DFT results

PBEsol gives tetragonal WRuNi2Ge2 (P4mm) a mean density of states in a window of roughly ±0.2 eV centred on EF of 0.980 states/eV per atom, a spin polarization around the Fermi energy of -17.89 % and a largest local spin magnetic moment μ_spin of 0.400 μB.